First-principles data

optB88-vdW gives InBN2 (space group R3m) an atomic volume of 10.9 Å3/atom. PET-OMAD-S (machine-learned potential) predicts that Al2TaHf3C2 (space group P-3m1, trigonal) (P-3m1 site ordering, fraction of unlike pairs = 17%) has an atomic volume of 15.7 Å3/atom. r2SCAN+D3(BJ) gives ZrICl (space group P1) (P1 order) an atomic volume of 28.2 Å3/atom. PET-OMAD-S (machine-learned potential) predicts that Nb2Ta9 (space group C2/m, monoclinic) has an atomic volume of 17.6 Å3/atom.